DFT results

Crystal  Symmetry  Theory  net spin moment [μ_B/atom]
rhombohedral Ti2Co4GaGe  R-3m  r²SCAN  0.4
rhombohedral RbYbO2  R-3m  r²SCAN  0.2